DFT results

Calculations on an In atom (with a share of the trapped electrons; neighbours O at 2.09, 2.14 and 2.15 Å; nearest metal Ga at 2.60 Å; 1.66 Å from the defect) at an O vacancy with one H 2.1 Å away (charge -1; as H on metal; the missing O was bonded to 3 Ga; the metals nearest to the vacant site are Ga at 1.7 Å, In at 1.7 Å, Ga at 2.7 Å, Ga at 3.3 Å and Ga at 3.4 Å) in a-In-Ga-O (cation ratio In:Ga = 1:1) with DFT (r2SCAN) (remark: not checked against measurements; a learned potential made the glass; metals trap two of the electrons, and in HSE06 such forms are almost never as stable as charge +1; includes a lasting rearrangement of the glass; without the cell's charged background, about 0.2 eV higher per unit of positive charge; with the core hole its sign may differ) yield an initial-state In 1s binding-energy shift (relative to its element's mean in the defect-free film) of 0.62 eV and an initial-state In 1s binding-energy shift (relative to the same atom without the defect) of -0.12 eV.
With DFT (r2SCAN), we obtain for an In atom (bonded to 5 O; 3.45 Å from the defect) at an O vacancy (charge +2; the missing O was bonded to 1 In and 2 Ga; nearest metals In at 2.4 Å, Ga at 2.4 Å, Zn at 2.7 Å, Zn at 2.8 Å and Zn at 3.0 Å) in amorphous In-Ga-Zn-O (In:Ga:Zn = 1:2:1) (remark: not checked against measurements; a learned potential made the glass; without the cell's charged background, about 0.2 eV higher per unit of positive charge; with the core hole its sign may differ) an initial-state In 1s binding-energy shift (relative to its element's mean in the defect-free film) of -0.18 eV and an initial-state In 1s binding-energy shift (relative to the same atom without the defect) of -0.14 eV.
Calculations on an In atom (bonded to 5 O; 3.66 Å from the defect) at an O vacancy holding one H (charge +1; as H on metal; the missing O was bonded to 3 In and 1 Zn; nearest metals In at 2.3 Å, In at 2.4 Å, In at 2.4 Å, Zn at 2.7 Å and In at 2.9 Å) in a-In-Zn-O (cation ratio In:Zn = 2:1) with DFT (r2SCAN) (remark: not checked against measurements; a learned potential made the glass; the structure isn't a minimum in HSE06; includes a lasting rearrangement of the glass; without the cell's charged background, about 0.2 eV higher per unit of positive charge; with the core hole its sign may differ) yield an initial-state In 1s binding-energy shift (relative to its element's mean in the defect-free film) of -0.04 eV and an initial-state In 1s binding-energy shift (relative to the same atom without the defect) of -0.53 eV.
With DFT (r2SCAN), we obtain for an In atom (bonded to 5 O; 3.54 Å from the defect) at interstitial H (charge -1; as H on metal; nearest metals In at 1.9 Å, Zn at 2.0 Å, In at 2.2 Å, In at 3.0 Å and In at 3.4 Å) in a-In-Zn-O (cation ratio In:Zn = 1:1) (remark: not checked against measurements; a learned potential made the glass; usually not the lowest form at this charge; includes a lasting rearrangement of the glass; without the cell's charged background, about 0.2 eV higher per unit of positive charge; with the core hole its sign may differ) an initial-state In 1s binding-energy shift (relative to its element's mean in the defect-free film) of 0.23 eV and an initial-state In 1s binding-energy shift (relative to the same atom without the defect) of -0.01 eV.
With DFT (r2SCAN), we obtain for an In atom (bonded to 5 O; 3.64 Å from the defect) at an O vacancy (charge +2; the missing O was bonded to 2 In and 1 Ga; nearest metals Ga at 2.1 Å, In at 2.3 Å, In at 2.4 Å, In at 3.4 Å and In at 3.6 Å) in a-In-Ga-O (cation ratio In:Ga = 2:1) (remark: not checked against measurements; a learned potential made the glass; without the cell's charged background, about 0.2 eV higher per unit of positive charge; with the core hole its sign may differ) an initial-state In 1s binding-energy shift (relative to its element's mean in the defect-free film) of 0.03 eV and an initial-state In 1s binding-energy shift (relative to the same atom without the defect) of -0.01 eV.
Calculations on an In atom (neighbours O at 2.11, 2.13, 2.16, 2.22, 2.33 and 2.39 Å; nearest metal Ga at 2.90 Å; 3.64 Å from the defect) at an O vacancy (charge +2; the missing O was bonded to 1 In, 2 Ga and 1 Zn; nearest metals Zn at 2.2 Å, Ga at 2.3 Å, Ga at 2.4 Å, In at 2.5 Å and Zn at 3.4 Å) in amorphous In-Ga-Zn-O (In:Ga:Zn = 3:1:2) with DFT (r2SCAN) (remark: not checked against measurements; a learned potential made the glass; without the cell's charged background, about 0.2 eV higher per unit of positive charge; with the core hole its sign may differ) yield an initial-state In 1s binding-energy shift (relative to its element's mean in the defect-free film) of 0.19 eV and an initial-state In 1s binding-energy shift (relative to the same atom without the defect) of 0.40 eV.
With DFT (r2SCAN), we obtain for an In atom (bonded to 5 O; 3.75 Å from the defect) at an O vacancy holding one H (charge +1; as H on metal; the missing O was bonded to 4 In; nearest metals In at 2.0 Å, In at 2.2 Å, In at 2.2 Å, In at 2.3 Å and Ga at 3.3 Å) in amorphous In-Ga-Zn-O (In:Ga:Zn = 3:2:1) (remark: not checked against measurements; a learned potential made the glass; without the cell's charged background, about 0.2 eV higher per unit of positive charge; with the core hole its sign may differ) an initial-state In 1s binding-energy shift (relative to its element's mean in the defect-free film) of -0.11 eV and an initial-state In 1s binding-energy shift (relative to the same atom without the defect) of 0.14 eV.
Calculations on an In atom (bonded to 5 O; 3.28 Å from the defect) at an O vacancy holding one H (charge -1; as H on metal; the missing O was bonded to 1 In, 1 Ga and 1 Zn; nearest metals Ga at 1.5 Å, Zn at 1.7 Å, In at 2.3 Å, Zn at 3.0 Å and Zn at 3.3 Å) in low-density a-InGaZnO4 model with ρ = 5.24 g·cm⁻³ with DFT (r2SCAN) (remark: not checked against measurements; a learned potential made the glass; it may ionize in a larger cell; metals trap two of the electrons, and in HSE06 such forms are almost never as stable as charge +1; without the cell's charged background, about 0.2 eV higher per unit of positive charge; with the core hole its sign may differ) yield an initial-state In 1s binding-energy shift (relative to its element's mean in the defect-free film) of -0.21 eV and an initial-state In 1s binding-energy shift (relative to the same atom without the defect) of -0.41 eV.
Calculations on an In atom (bonded to 5 O; 3.96 Å from the defect) at interstitial H (charge -1; as H on metal; nearest metals Zn at 1.7 Å, In at 1.8 Å, Zn at 2.7 Å, Zn at 2.8 Å and Zn at 3.0 Å) in amorphous In-Ga-Zn-O (In:Ga:Zn = 2:1:3) with DFT (r2SCAN) (remark: not checked against measurements; a learned potential made the glass; usually not the lowest form at this charge; includes a lasting rearrangement of the glass; without the cell's charged background, about 0.2 eV higher per unit of positive charge; with the core hole its sign may differ) yield an initial-state In 1s binding-energy shift (relative to its element's mean in the defect-free film) of -0.25 eV and an initial-state In 1s binding-energy shift (relative to the same atom without the defect) of -0.07 eV.
With DFT (r2SCAN), we obtain for an In atom (bonded to 5 O; 2.69 Å from the defect) at interstitial H (charge +1; as a hydroxyl; nearest metals Ga at 2.4 Å, In at 2.6 Å, In at 2.7 Å, In at 3.4 Å and In at 3.6 Å) in a-In-Ga-O (cation ratio In:Ga = 3:1) (remark: not checked against measurements; a learned potential made the glass; without the cell's charged background, about 0.2 eV higher per unit of positive charge; with the core hole its sign may differ) an initial-state In 1s binding-energy shift (relative to its element's mean in the defect-free film) of 0.55 eV and an initial-state In 1s binding-energy shift (relative to the same atom without the defect) of 0.52 eV.
With DFT (r2SCAN), we obtain for an In atom (bonded to 6 O; to 5 O without the defect; 3.14 Å from the defect) at an O vacancy (charge +2; the missing O was bonded to 3 In; nearest metals In at 2.2 Å, In at 2.5 Å, In at 3.1 Å, Ga at 3.5 Å and In at 3.5 Å) in amorphous In-Ga-Zn oxide (In:Ga:Zn = 3:1:1) (remark: not checked against measurements; a learned potential made the glass; without the cell's charged background, about 0.2 eV higher per unit of positive charge; with the core hole its sign may differ) an initial-state In 1s binding-energy shift (relative to its element's mean in the defect-free film) of 0.42 eV and an initial-state In 1s binding-energy shift (relative to the same atom without the defect) of 0.43 eV.
With DFT (r2SCAN), we obtain for an In atom (bonded to 6 O; 3.72 Å from the defect) at an O vacancy with one H 2.6 Å away (charge -1; as H on metal; the missing O was bonded to 4 In; the metals nearest to the vacant site are In at 1.8 Å, In at 2.1 Å, In at 2.3 Å, In at 3.0 Å and In at 3.9 Å) in amorphous In2O3 (remark: not checked against measurements; a learned potential made the glass; it may ionize in a larger cell; metals trap two of the electrons, and in HSE06 such forms are almost never as stable as charge +1; without the cell's charged background, about 0.2 eV higher per unit of positive charge; with the core hole its sign may differ) an initial-state In 1s binding-energy shift (relative to its element's mean in the defect-free film) of 0.24 eV and an initial-state In 1s binding-energy shift (relative to the same atom without the defect) of 0.08 eV.
Calculations on an In atom (bonded to 5 O; 3.67 Å from the defect) at interstitial H (charge -1; as H on metal; nearest metals In at 1.8 Å, Ga at 2.3 Å, In at 2.9 Å, In at 2.9 Å and In at 3.7 Å) in amorphous In-Ga-Zn-O (In:Ga:Zn = 10:1:1) with DFT (r2SCAN) (remark: not checked against measurements; a learned potential made the glass; usually not the lowest form at this charge; without the cell's charged background, about 0.2 eV higher per unit of positive charge; with the core hole its sign may differ) yield an initial-state In 1s binding-energy shift (relative to its element's mean in the defect-free film) of -0.14 eV and an initial-state In 1s binding-energy shift (relative to the same atom without the defect) of -0.20 eV.
Calculations on an In atom (bonded to 5 O; to 6 O without the defect; 2.72 Å from the defect) at interstitial H (charge -1; as H on metal; nearest metals In at 1.8 Å, Ga at 1.9 Å, Ga at 2.6 Å, In at 2.7 Å and Ga at 3.2 Å) in a-In-Ga-O (cation ratio In:Ga = 1:2) with DFT (r2SCAN) (remark: not checked against measurements; a learned potential made the glass; usually not the lowest form at this charge; without the cell's charged background, about 0.2 eV higher per unit of positive charge; with the core hole its sign may differ) yield an initial-state In 1s binding-energy shift (relative to its element's mean in the defect-free film) of 0.07 eV and an initial-state In 1s binding-energy shift (relative to the same atom without the defect) of 0.14 eV.
Calculations on an In atom (bonded to 5 O and 1 H; to 6 O without the defect; 2.02 Å from the defect) at interstitial H (charge -1; as H on metal; nearest metals Zn at 1.8 Å, In at 2.0 Å, In at 2.1 Å, Zn at 2.9 Å and Zn at 2.9 Å) in amorphous In-Zn oxide (In:Zn = 1:2) with DFT (r2SCAN) (remark: not checked against measurements; a learned potential made the glass; usually not the lowest form at this charge; includes a lasting rearrangement of the glass; without the cell's charged background, about 0.2 eV higher per unit of positive charge; with the core hole its sign may differ) yield an initial-state In 1s binding-energy shift (relative to its element's mean in the defect-free film) of 0.07 eV and an initial-state In 1s binding-energy shift (relative to the same atom without the defect) of 0.26 eV.
Calculations on an In atom (bonded to 4 O; 3.12 Å from the defect) at an O vacancy holding two H (charge +2; as one H on metal and a hydroxyl; the missing O was bonded to 1 In and 2 Ga; nearest metals Ga at 1.9 Å, In at 2.1 Å, Ga at 2.5 Å, In at 3.1 Å and Ga at 3.5 Å) in amorphous In-Ga-Zn-O (In:Ga:Zn = 2:3:1) with DFT (r2SCAN) (remark: not checked against measurements; a learned potential made the glass; without the cell's charged background, about 0.2 eV higher per unit of positive charge; with the core hole its sign may differ) yield an initial-state In 1s binding-energy shift (relative to its element's mean in the defect-free film) of 0.38 eV and an initial-state In 1s binding-energy shift (relative to the same atom without the defect) of 0.16 eV.